Calculated properties

## Ca8Co (Fm-3m), +1.5% uniaxial strain along [110]
r²SCAN results
V/N: 38.7 A^3/atom

## C18H10F3NO6S4 (P-1), at 1 GPa
rVV10 results
remark: doubtful
conduction-band effective mass: 6.18 m_e

## CsCl-type IrAl, +1.5% uniaxial strain along [001]
r²SCAN results
E_strain: 2.609 meV per atom
uniaxial stress (+ tensile, − compressive): 2.867 GPa

## CoNiAgCu (Pmm2), -0.5% uniaxial strain along [001]
LDA results
density of electronic states g(E) within roughly 0.2 eV on either side of the Fermi level: 1.149 states/eV per atom
Fermi velocity averaged over the Fermi surface: 2.376 10⁵ m/s
DOS spin polarization near EF: -64.42 %
max. atomic spin moment ms: 1.548 μB
magneto-crystalline anisotropy energy per atom (positive values indicate an easy axis): 0.070 meV per atom
magnetocrystalline anisotropy energy density (positive for an easy axis): 0.948 MJ/m³